Simulation summary

Formula  Symmetry  Theory  Disagreement between the RPA's formation energy and the functional's [eV per atom]
In2Rh  Fm-3m, cubic  derived from our DFT code (r²SCAN) and from the RPA on formation and cohesion (on r²SCAN's orbitals)  0.06
CaIn2  Fd-3m  derived from our DFT code (r²SCAN) and from the RPA on formation and cohesion (on r²SCAN's orbitals)  0.12
Ta5Ga2P  I4/mcm  derived from our DFT code (r²SCAN) and from the RPA on formation and cohesion (on r²SCAN's orbitals)  0.02
hexagonal GePd2  -  derived from our DFT code (r²SCAN) and from the RPA on formation and cohesion (on r²SCAN's orbitals)  0.04
Al3CuTe5  P1, triclinic  derived from our DFT code (r²SCAN) and from the RPA on formation and cohesion (on r²SCAN's orbitals)  0.08
AsNSr2Zn  P21/m, monoclinic  derived from our DFT code (r²SCAN) and from the RPA on formation and cohesion (on r²SCAN's orbitals)  0.05
GaLa2P  Cmcm, orthorhombic  derived from our DFT code (r²SCAN) and from the RPA on formation and cohesion (on r²SCAN's orbitals)  0.11
YCu3O6  C2/m  derived from VASP (r²SCAN) and from the RPA on formation and cohesion (on r²SCAN's orbitals)  0.05